Simulation summary

Hf on Mo's site beside an adatom of H in free-standing monolayer 2H-MoSe2 / HSE06 hybrid DFT (remark: the same atoms are lower as another defect; such sites, shapes and spins missed their lab check) / nearest-neighbour Hf–H distance in charge state +1: 2.08 Å / net atomic charge of Hf from Bader analysis, charge state +1: 1.86 e / nearest-neighbour H–Se distance in charge state +1: 1.56 Å / net atomic charge of H from Bader analysis, charge state +1: -0.09 e / net spin polarization N_↑ − N_↓ in the 0 charge state: 1 Bohr magnetons / nearest-neighbour Hf–H distance in charge state 0: 2.06 Å